Simulation summary

We ran DFT (r2SCAN) on Ti$_3$B$_4$ in No. 71 and found that its rigidity modulus is 226 GPa and its Young's modulus is 513 GPa.
When Ga$_2$Co$_{21}$B$_6$ in No. 225 is calculated with DFT (r2SCAN), the rigidity modulus is 88 GPa and the Young's modulus is 235 GPa.
We ran r2SCAN+rVV10 on SnHf$_3$O$_8$ in No. 3 and found that its rigidity modulus is 80 GPa and its Young's modulus is 209 GPa.
We ran r2SCAN+rVV10 on Ga$_2$Co$_2$Ge in No. 164 and found that its rigidity modulus is 84 GPa and its Young's modulus is 216 GPa.
We ran DFT (r2SCAN) on Ba$_2$GeP$_2$ in No. 14 and found that its rigidity modulus is 24 GPa and its Young's modulus is 61 GPa.
When Ru$_{16}$PbBa$_7$O$_{48}$ in No. 162 is calculated with DFT (r2SCAN), the rigidity modulus is 38 GPa and the Young's modulus is 101 GPa.
We ran DFT (r2SCAN) on Zn$_3$Pt$_2$Y$_3$ in No. 63 and found that its rigidity modulus is 21 GPa and its Young's modulus is 58 GPa.
When Nb$_2$S$_3$ in No. 11 is calculated with r2SCAN+rVV10, the rigidity modulus is 51 GPa and the Young's modulus is 130 GPa.